- La5C2I9 in P-1: r2SCAN+rVV10 E_form -1.51 eV atom⁻¹
- Tl2MnSnSe4 in I-42m: r2SCAN+rVV10 E_form -0.60 eV atom⁻¹